Computed values

bare Ru(0001) surface, reaction [C2H5S]* + Hf(NMe2)4 → NMe2* + [C2H5S]Hf(NMe2)3 (Hf(NMe2)4 = tetrakis(dimethylamido)hafnium) at a full inhibitor layer of ethanethiol (bound by EtSH → C2H5S* + ½ H2; 6.3 per nm²), less one molecule per cell,, simulation cell cross-section 1.57 nm²
functional: optB88-vdW//r²SCAN+rVV10
remark: not checked against measurements; from a constrained structure, not a true saddle
apparent barrier (transition state vs. separated reactants): 2.75 eV
energy barrier with respect to the adsorbed state: 3.57 eV